Simulation summary

- VTiHf₂N₄ (space group R3̄m, No. 166), O dopant on a N site (O(N)) (next to 3 Hf and 3 V), 6.25% O: PBEsol a-axis lattice constant 3.091 angstrom, unit cell dimension c 29.71 angstrom, mean distance between the dopant and its 6 nearest neighbours 2.279 angstrom, volume change per atom 0.546 %
- Y₃Ca (space group P6̄m2, No. 187): r2SCAN a-axis lattice constant 3.686 angstrom, unit cell dimension c 12.03 angstrom
- W₂Ta₂SSe₇ (space group Pm, No. 6): r2SCAN+rVV10 a-axis lattice constant 5.829 angstrom, lattice parameter b 3.364 angstrom, unit cell dimension c 12.90 angstrom
- CdAg₂SiSeTe₃ (space group Cm, No. 8): HSE06 a-axis lattice constant 8.699 angstrom, lattice parameter b 8.819 angstrom, unit cell dimension c 7.605 angstrom, density ρ 5.626 g/cm^3, average nearest-neighbor distance ⟨dNN⟩ 2.533 angstrom, conventional unit cell angle β 124.1 °
- ZrS (space group P4/nmm, No. 129), La dopant on a Zr site (La(Zr)), 1 in 16: r2SCAN a-axis lattice constant 3.649 angstrom, unit cell dimension c 5.535 angstrom, mean distance between the dopant and its 6 nearest neighbours 2.788 angstrom, volume change per atom 2.455 %
- Ga₂ZnBa₈ (space group C2/m, No. 12): PBEsol a-axis lattice constant 20.43 angstrom, lattice parameter b 5.710 angstrom, unit cell dimension c 7.859 angstrom, density ρ 4.928 g/cm^3, average nearest-neighbor distance ⟨dNN⟩ 3.366 angstrom, conventional unit cell angle β 106.7 °
- SnNiFeO₄ (space group Imma, No. 74), Bi dopant on a Fe site (Bi(Fe)), 1 in 4: r2SCAN a-axis lattice constant 6.012 angstrom, lattice parameter b 6.333 angstrom, unit cell dimension c 8.882 angstrom, mean distance between the dopant and its 4 nearest neighbours 2.250 angstrom, volume change per atom 5.115 %
- MoP (space group P3m1), As substituting for Mo, 1 in 18: r2SCAN a-axis lattice constant 3.258 angstrom, unit cell dimension c 3.186 angstrom, mean distance between the dopant and its 6 nearest neighbours 2.564 angstrom, volume change per atom 1.577 %